DFT results

[Stillinger-Weber (force field)] Zn4Hg2S5Se (P3m1): bulk modulus = 81 GPa
[LDA] Cr2NiAg (P4/mmm): bulk modulus = 193 GPa
[MACE-MPA-0 (machine-learned potential)] Sc2TiP3 (P-3m1): bulk modulus = 106 GPa
[r²SCAN] IrAlF6 (R-3): bulk modulus = 55 GPa
[r²SCAN] KYS2 (R-3m), fixed KLaS2 cell: bulk modulus = 27 GPa
[r²SCAN] CsAcS2 (P63/mmc): bulk modulus = 36 GPa
[MACE-MPA-0 (machine-learned potential)] CrMn3S6 (R-3): bulk modulus = 27 GPa
[PBEsol] UNiCu4 (F-43m): bulk modulus = 171 GPa
[PET-MAD-S 1.6 (machine-learned potential)] NaSnF2Br (P21/m): bulk modulus = 26 GPa
[Stillinger-Weber (force field)] Cd2Zn2STe3 (R3m): bulk modulus = 52 GPa
[PBEsol] Hf2NbIn (Cmcm): bulk modulus = 126 GPa
[PET-OMat-S (machine-learned potential)] Ru5Ge (Cmmm): bulk modulus = 243 GPa
[PET-OMat-S (machine-learned potential)] Ti2NbSn (P42/mmc) (remark: doubtful: the cell is unstable against strain in DFT): bulk modulus = 120 GPa
[PBEsol] Zr3V2C3N2 (I4/mmm): bulk modulus = 261 GPa
[PET-MAD-S 1.6 (machine-learned potential)] Cu2ZnSnS2Se2 (Fmm2): bulk modulus = 66 GPa
[PET-MAD-S 1.6 (machine-learned potential)] Sn3Bi2Se6 (P-31m): bulk modulus = 40 GPa
[optPBE-vdW] Mg2SiTe4 (I-42m): bulk modulus = 24 GPa
[r²SCAN+D3(BJ)] ZrNBr (R-3m): bulk modulus = 54 GPa
[Stillinger-Weber (force field)] Hg3Zn3S2Se4 (Cm): bulk modulus = 67 GPa
[PET-OMat-S (machine-learned potential)] Co2ZnGa (I4/mmm): bulk modulus = 135 GPa
[LDA] MnWC2 (P63/mmc): bulk modulus = 398 GPa
[PET-OMat-S (machine-learned potential)] Cs2AuAs (Cmcm): bulk modulus = 13 GPa
[PET-MAD-S 1.6 (machine-learned potential)] SnGe3Si10 (R3m): bulk modulus = 79 GPa
[r²SCAN] GdPdSn (P-62m): bulk modulus = 100 GPa